DFT results

Task: estimate the r2SCAN+rVV10 result for Al3GaB2As5P [Cm] (remark: doubtful: it includes the strain energy of another functional's geometry).
Answer: GaAl3B2P6–GaAl3B2As6 mixing energy (Cm endmembers as reference) 19.68 meV per atom